DFT results

AlCa electrode on amorphous HfSiO4; r²SCAN with HSE06 band edges (remark: a learned potential made the glass; doubtful); p-type SBH 5.31 eV
Mg3Al electrode on amorphous HfO2; r²SCAN with HSE06 band edges (remark: a learned potential made the glass; doubtful); p-type SBH 4.56 eV
Ta on amorphous HfSiO4; r²SCAN with HSE06 band edges (remark: a learned potential made the glass; doubtful); p-type SBH 4.68 eV
Pd electrode on amorphous HfO2; r²SCAN with HSE06 band edges (remark: a learned potential made the glass; doubtful); p-type SBH 2.93 eV
Ag3Ti electrode on amorphous ZrO2; r²SCAN with HSE06 band edges (remark: a learned potential made the glass; doubtful); p-type SBH 4.01 eV
amorphous La0.6Si0.4O1.46N0.16 deposited on 4H-SiC; r²SCAN with hybrid band edges (remark: a learned potential made the glass); VBO (hole barrier) 0.919 eV
amorphous P0.5Zr0.5O1.37N0.59 deposited on 4H-SiC; r²SCAN with hybrid band edges (remark: a learned potential made the glass); VBO (hole barrier) 1.22 eV
Cd on amorphous SiO2; r²SCAN with HSE06 band edges (remark: a learned potential made the glass; doubtful); p-type SBH 5.42 eV
AuLa electrode on amorphous HfO2; r²SCAN with HSE06 band edges (remark: a learned potential made the glass; doubtful); p-type SBH 4.45 eV
GaPt electrode on amorphous Al2O3; r²SCAN with HSE06 band edges (remark: a learned potential made the glass; doubtful); p-type SBH 4.04 eV
Pt3Si electrode on amorphous HfO2; r²SCAN with HSE06 band edges (remark: a learned potential made the glass; doubtful); p-type SBH 3.04 eV
Ir3Ti electrode on amorphous HfO2; r²SCAN with HSE06 band edges (remark: a learned potential made the glass; doubtful); p-type SBH 3.45 eV
Ba3Ir electrode on amorphous Al2O3; r²SCAN with HSE06 band edges (remark: a learned potential made the glass; doubtful); p-type SBH 5.09 eV
Mg3Sr on amorphous HfO2; r²SCAN with HSE06 band edges (remark: a learned potential made the glass; doubtful); p-type SBH 4.58 eV
amorphous Mg2Ta2O7 deposited on 4H-SiC; r²SCAN with hybrid band edges (remark: a learned potential made the glass); VBO (hole barrier) 2.54 eV
Sr3Si electrode on amorphous HfO2; r²SCAN with HSE06 band edges (remark: a learned potential made the glass; doubtful); p-type SBH 4.65 eV